Calculated properties

Calculations on the Se adatom on the (111) surface of cubic copper (Fm-3m, no. 225) (non-reconstructed (557) slab, terraces 12.4 Å across, Se at the (100)-type close-packed step, line density 1/(7.6 Å), Se–Cu bonds: 2 to the step edge, 2 to the step foot, 1 to the terrace) with DFT (PBEsol) (remark: converged only to about 0.04 eV) yield a change in work function (Φ − Φ_clean) of 0.09 eV.

With DFT (PBEsol), we obtain for the In solute atom at the (111) surface of cubic palladium (Fm-3m, no. 225) (unreconstructed stepped (332) surface, 12.7 Å wide terraces, close-packed B steps with triangular microfacets, one first-layer Pd at the step bottom replaced by In every 8.2 Å along the step) (remark: converged only to about 0.04 eV) a change in work function (Φ − Φ_clean) of -0.02 eV.